HSE06 predicts that WSnS₄ [No. 187] (remark: doubtful: the step to a band edge, which was taken from another method's bands, may not hold here) has a calculated direct gap Eg,dir of 1.732 eV.